DFT results

an isolated GaN(0001) slab of 7 cation planes built from the P6_3mc wurtzite phase (2×2 supercell, 3 × (OH⁻ on the +P face, H⁺ on the −P face), 1 Al_Ga per 35 Å² cell in the outermost −P cation layer) was studied in one-shot HSE06 on r2SCAN+rVV10 orbitals and geometries (remark: the same calculation in r2SCAN+rVV10 missed its lab check), where its Al segregation energy with respect to the middle of the slab (negative values favor segregation) equals 0.002 eV per Al.